DFT results

Q: What does ωB97M-V//r2SCAN+rVV10 give for XeF2 on am-SiO2 with a surface OH concentration of 4.1×10¹⁴ cm⁻² (coverage 0.69 per nm², intact) (remark: the same calculation in r2SCAN+rVV10 missed its lab check; one small patch, and a learned potential made the glass; the surface is metastable, as it has a lower form; at best metastable, as a reacted form is lower in r2SCAN+rVV10)?
A: The adsorption energy E_ads (negative = exothermic) is -0.69 eV.

Q: What does r2SCAN+rVV10//rev-vdW-DF2 give for the WCl5 + Zn → WCl4 + ZnCl reaction with all species adsorbed on W(110) (remark: the same calculation in rev-vdW-DF2 missed its lab check; only an estimate, as no saddle converged)?
A: The E_act vs. separately adsorbed reactants is 0.10 eV.

Task: estimate the r2SCAN with semicore states result for an In atom (bonded to 6 O at 2.12 to 2.26 Å) in amorphous In2O3 (a-In2O3) (defect-free, quenched sample 4) (remark: such values missed their lab check, which had only other elements; a learned potential made the glass).
Answer: ¹¹⁵In quadrupole coupling C_Q (eQV_zz/h) 173 MHz

Q: What does PBE0-D3(BJ)//ωB97X-D3(BJ) give for dissociative electron capture by gaseous InO2 to give InO + O⁻ (remark: not checked against measurements)?
A: The Eth (thermochemical, 0 K) is 0.95 eV.

Q: What does r2SCAN+rVV10 give for MoOCl4 adsorbed on hydroxylated monoclinic ZrO2(-111) facet bearing 4.5 bridging OH groups per square nanometer (1.33 nm² cell) (remark: not checked against measurements; includes a rearrangement of the surface)?
A: The adsorption energy of the intact molecule, negative when bound is -2.44 eV.

Q: What does r2SCAN+rVV10 give for the reaction PH3(g) + H* → PH2* + H2(g) (exchange with a surface group; the two bonds swap partners) at a surface Si atom that is rebonded to a step on H-terminated Si(001)-(2×1) with rebonded SB steps (4.73 nm² cell)?
A: The ΔZPE‡ (transition state minus adsorbed state) is -0.10 eV, the ΔZPE of the transition state relative to the separated reactants is -0.05 eV, the zero-point energy correction to the adsorption energy before reaction is 0.05 eV and the zero-point energy correction to the reaction energy from the separated reactants to the separated products is -0.10 eV.

Q: What does r²SCAN give for a Ga atom (neighbours O at 1.82, 1.82, 1.84 and 1.91 Å; nearest metal Zn at 2.99 Å; 4.48 Å from the defect) at an O vacancy (charge +1; the missing O was bonded to 1 In and 3 Zn; nearest metals In at 1.8 Å, Zn at 2.2 Å, Zn at 2.4 Å, Zn at 2.5 Å and Ga at 3.5 Å) in amorphous InGaZnO4 quenched at 270 K/ps (remark: not checked against measurements; a learned potential made the glass; it may ionize in a larger cell; this method's Ga and In couplings were 30 to 70% too small in two measured radicals; the isotropic part lacks core polarization; this form is never the stable one in HSE06)?
A: The isotropic average Tr(A)/3 of the ⁶⁹Ga hyperfine tensor is 127 MHz, the smallest-magnitude principal value of the ⁶⁹Ga hyperfine tensor is 123 MHz, the intermediate-magnitude principal value of the ⁶⁹Ga hyperfine tensor is 123 MHz and the ⁶⁹Ga HFC tensor principal value of greatest magnitude is 135 MHz.

Task: estimate the r2SCAN on r2SCAN+rVV10 geometries result for a free-standing (011) film of 5 cation layers cut from antipolar orthorhombic (Pbca) HfO2 (indexed on a 10.0 × 5.2 × 5.0 Å cell, bare) (remark: not checked against measurements; it may have no barrier to the lower form; only metastable).
Answer: surface energy σ (mean of both faces) 1.93 J m-2, energy difference E − Em (m: bulk monoclinic P21/c phase) 915.1 meV per cation and magnitude of the vacuum-level offset between the two faces 0.00 eV